## Cd₅ZnS₅Se (space group P31m)
PBE0 results
theoretical bandgap energy: 2.9 eV

## GeSc₂Se₂Te₂ (space group Imm2), at 1 GPa
r²SCAN results
theoretical bandgap energy: 0.3 eV

## kyanite (Al₂SiO₅)
r²SCAN results
theoretical bandgap energy: 6.6 eV
lab value: band gap = 9.4 eV (kyanite, 300 K, normal-incidence specular reflectance)

## CdSe (space group P6₃/mmc), on the lattice of CdS
GGA-PBE results
theoretical bandgap energy: 0.2 eV
lab value: unstrained CdSe (phase not stated): band gap = 1.7 eV (bulk macrocrystals)

## CsCl-type CsH (space group Pm-3m)
DFT-LDA results
theoretical bandgap energy: 2.5 eV
lab value: CsH (Fm-3m): band gap = 4.4 eV (at zero pressure)

## thortveitite-type Mg₂As₂O₇
HSE06@PBE results
theoretical bandgap energy: 4.9 eV

## HfNb₂MoN₄ (space group P2/m), +3% biaxial strain in the (001) plane, other dimensions held
optB88-vdW results
theoretical bandgap energy: 0.0 eV

## sulvanite Cu3NbS4 (space group P-43m)
GW (G0W0@PBE) results
theoretical bandgap energy: 2.6 eV